Calculated properties

With rev-vdW-DF2, we obtain for the band of the bend of OH bonded to Si (mixed with the Si-O stretch of OH bonded to Si; motion of the slab's own bonds; one mode per cell) at the reacting site before the step O-MoCl4* + H2S → O-MoCl3(SH)* + HCl (earlier: MoCl5 binds at O-H and loses Cl as HCl) on alpha-cristobalite SiO2 (101) surface carrying 4.9 × 10¹⁴ single silanols/cm² (1.6 nm² cell) (remark: not checked against measurements) an infrared intensity per cell for polarization perpendicular to the surface of 5.3 km/mol.